## hexagonal Si3Sb4 (space group P63/m), -1.5% [1-100] uniaxial strain
DFT (PBEsol) results
energy relative to the unstrained structure: 0.845 meV per atom
applied uniaxial stress (σ > 0 for tension): -0.559 GPa

## 2H-SiGe, -2.4% [11-20] uniaxial strain
DFT (PBEsol) results
energy relative to the unstrained structure: 6.214 meV per atom
applied uniaxial stress (σ > 0 for tension): -3.886 GPa

## orthorhombic CaSrC2O6 (space group Pmc21), (001) in-plane biaxial strain of +0.75%
r2SCAN meta-GGA results
energy relative to the unstrained structure: 0.318 meV per atom
mean in-plane stress σ∥ (positive = tensile): 0.789 GPa

## trigonal Si2CGe (space group P3m1), (0001) plane strained biaxially by +3%, remaining dimensions unchanged
PET-OMAD-S (machine-learned potential) results
energy relative to the unstrained structure: 18.41 meV per atom
mean in-plane stress σ∥ (positive = tensile): 6.048 GPa